First-principles data

scalar-relativistic LDA run on aluminum–germanium neutral-atom pair in isolation, lowest electronic state found, relative to the separated-atom limit (remark: not checked against measurements) finished: V(r = 1.1 Å) = 42.21 eV, V(r = 1.2 Å) = 28.25 eV, V(r = 1.3 Å) = 18.71 eV, V(r = 1.4 Å) = 12.02 eV, V(r = 1.5 Å) = 7.262 eV, V(r = 1.6 Å) = 3.894 eV